Simulation summary

With r2SCAN+rVV10, we obtain for MoOCl4 adsorbed on a full inhibitor layer of trimethoxy(propyl)silane (bound by Si(nPr)(OMe)3 → SiC5H13O2* + CH2O* + ½ H2; 2.0 per nm²), less one molecule per cell, on bare W(110) surface (1.48 nm² surface unit cell) (remark: the reference layer relaxed to a lower form) a shortest O–W distance between the molecule and the surface (O in the molecule, W in the surface) of 2.02 angstrom, a shortest Mo–W distance between the molecule and the surface (Mo in the molecule, W in the surface) of 2.55 angstrom, a vertical position of the precursor's Mo atom relative to the topmost non-hydrogen atom of the unperturbed layer, positive above of -3.0 angstrom and a q_Bader of the adsorbed molecule of -2.42 e.